Simulation summary

Ba8ZnGa2 (C2/m), (110) surface, 5.5 Å film by r²SCAN → electron work function 2.2 eV
SnSi3CGe3 (Pmm2, No. 25) by PBEsol → electronic density of states near the Fermi level (within about 0.4 eV) 0.199 states/eV per atom
TaVWSi6 (Fmm2, No. 42), (100) face, 9.1 Å thin film by HSE06 → electron work function 4.1 eV
ZrAu (P4/mmm, No. 123), Ag_{Au} defect, 1 out of 16 by PET-MAD-S 1.6 (machine-learned potential) → substitution energy E_sub 1.0 eV
Ru6Ta3Mo3Ni4 (Fmm2) by PBEsol → ΔE_f 0.0 eV/atom
Ag5Al (P4/mmm, No. 123), neutral Ag_{Al} defect, supercell of 24 atoms by r²SCAN → mean outward relaxation of the nearest neighbours around the defect 0.029 angstrom, largest displacement of a host atom 0.044 angstrom
Sn5Ge7 (P3, No. 143), Ga_{Sn} defect (next to 1 Ge and 3 Sn), 1 out of 15 by r²SCAN → substitution energy E_sub -0.2 eV
InGa6P4As3 (Cm, No. 8), neutral V_{As} defect (site 3 of 3), supercell of 42 atoms by PBEsol → calculated energy separation between the highest filled and lowest empty states 0.000 eV
MgCd4S2Se3 (Cm, No. 8) by rSCAN → calculated widest gap in the density of states around E_F 1.293 eV, calculated energy separation between the highest filled and lowest empty states 1.293 eV
LaNiPt3Ga6 (P-6m2, No. 187) by HSE06 → electronic density of states near the Fermi level (within about 0.4 eV) 0.295 states/eV per atom
HfV2MoO10 (Pmn21, No. 31), Sn_{V} defect (site 2 of 2), 1 out of 4 by PBEsol → net spin magnetic moment per cell 1 Bohr magnetons, largest on-site spin moment 0.240 Bohr magnetons
HfTa3C4 (I4/mmm), Nb substituting for Ta (site 1 of 2), 1 in 12 by r²SCAN → lattice parameter along the a axis 4.502 angstrom, unit-cell parameter c 9.002 angstrom, average of the 6 shortest interatomic distances from the doping site 2.264 angstrom, relative change in volume per atom 0.105 %